Calculated properties

Formula & Space group & System & Method & Remark & Result \\
\hline
MgZrRhZn & F-43m & Ca_Mg, substituted fraction x = 1/8 & r²SCAN & - & density of electronic states g(E) within roughly 0.4 eV on either side of the Fermi level 0.594 states/eV per atom \\
ZnCd3Se4 & P-43m & - & HSE06@PBE & - & calculated largest gap near EF 1.488 eV; calculated energy of the lowest unoccupied state relative to the highest occupied state 1.488 eV \\
CaRh2Ge2 & P4/nmm & (100) surface, 4.2 Å film & SOGGA & doubtful: it includes the strain energy of another functional's geometry & surface energy per unit area 1.38 J m-2 \\
YAgSSe & P2_1 & (100) face, 12.5 Å thick & N12-SX & - & electron affinity 3.06 eV \\
V3W3Ge2 & R32 & (10-10) surface, 7.9 Å film & HSE06 & - & calculated band gap 0.00 eV \\
BaMgAsH & P4/nmm & - & r²SCAN+D3(BJ) & - & effective mass of electrons 0.59 mₑ \\
γ-trititanium pentaoxide & - & W_Ti (site 1 of 2), 4.17% W substitution & AM05 & - & density of electronic states g(E) within roughly 0.4 eV on either side of the Fermi level 0.650 states/eV per atom \\
Hf3GeN2 & P6_3/mmc & Sb_Ge, 25% Sb substitution & BEEF-vdW & - & density of electronic states g(E) within roughly 0.4 eV on either side of the Fermi level 0.350 states/eV per atom \\